Calculated properties

## TiMo2RuN4 (space group P-3m1), substitutional sulfur on the nitrogen site (S_N) (next to 3 Mo and 3 Ru), 1 of 16 replaced
rev-vdW-DF2 results
near-Fermi-level density of states (DOS, window half-width ≈ 0.4 eV): 0.612 states/eV per atom

## cubic perovskite BaMoO3 (space group Pm-3m)
r²SCAN+D3(BJ) results
near-Fermi-level density of states (DOS, window half-width ≈ 0.4 eV): 0.379 states/eV per atom

## NiNb2S6 (space group C2/m), neutral niobium monovacancy (V_Nb), supercell size: 27 atoms
r²SCAN+rVV10 results
near-Fermi-level density of states (DOS, window half-width ≈ 0.4 eV): 0.268 states/eV per atom

## Sn4PtSe10 (space group P-3m1)
rVV10 results
near-Fermi-level density of states (DOS, window half-width ≈ 0.4 eV): 0.198 states/eV per atom

## MgSc2InN (space group P4/mmm), neutral scandium-on-magnesium antisite defect (Sc_Mg), supercell size: 30 atoms
r²SCAN+D3(BJ)-ATM results
near-Fermi-level density of states (DOS, window half-width ≈ 0.4 eV): 0.242 states/eV per atom

## Zr8In2C3N3 (space group P-3m1), substitutional lead on the zirconium site (Pb_Zr) (next to 6 C), 1 of 24 replaced
MN15-L results
near-Fermi-level density of states (DOS, window half-width ≈ 0.4 eV): 0.309 states/eV per atom

## TaNb5As3P3 (space group Imm2)
DFT-r2SCAN results
near-Fermi-level density of states (DOS, window half-width ≈ 0.4 eV): 0.238 states/eV per atom

## CaPdCd (space group Pnma), neutral calcium monovacancy (V_Ca), supercell size: 24 atoms
OFR2 results
near-Fermi-level density of states (DOS, window half-width ≈ 0.4 eV): 0.397 states/eV per atom